Task: estimate the RPBE//r²SCAN+rVV10 result for the vacancy left by removing a top Al atom (originally bonded to 5 F) and 3 F on (112̄0)-oriented α-AlF₃ (surface area of 1.39 nm² per cell) (remark: not checked against measurements).
Answer: change in energy once the other metal atoms can change sites -0.67 eV

Q: What does RPBE//r²SCAN+rVV10 give for the vacancy left by removing a top Cu atom (originally bonded to 3 I) and 1 I on CuI(110) (surface area of 1.52 nm² per cell) (remark: not checked against measurements; includes a rearrangement of the surface; the vacancy's form may be peculiar to r2SCAN+rVV10)?
A: The change in energy once the other metal atoms can change sites is -0.42 eV.